A Ti_Zr center in ZrRh3B in No. 221 (Ti doping level: 12.5%) was studied in HSEsol, where its calculated energy gap between occupied and unoccupied states equals 0.000 eV.
A Cl_Se center (site 3 of 3) in a sheet of In4Se3S (on 1 of 12 sublattice sites) was studied in DFT (PBEsol), where its calculated widest band gap in the vicinity of the Fermi level equals 1.553 eV and its calculated energy gap between occupied and unoccupied states equals 0.000 eV.
A V_Ba⁰ center in BaNbNiAs2 in No. 119 (25-atom supercell, referenced to the pure elements) was studied in MACE-MPA-0 (machine-learned potential), where its defect formation enthalpy ΔHf equals 2.39 eV.
Within HSE12s, Y15ScSi16 in No. 42 is found to have an average DOS within approximately ±0.4 eV of the Fermi level of 0.433 states/eV per atom.